Computed values

Q: What does r2SCAN on r2SCAN+rVV10 geometries give for a Pca2_1 Hf0.5Zr0.5O2 (111) slab in vacuum (6 cation layers) (polar axis c, Hf and Zr in alternate planes, with 1 × (OH⁻ added on the positive face and H⁺ added on the negative face), doped with 1 Ge for Hf per 45 Å² cell, dopants in the middle layers) (remark: not checked against measurements)?
A: The solution energy (rutile GeO2 consumed, monoclinic HfO2 formed) is 1.116 eV per Ge.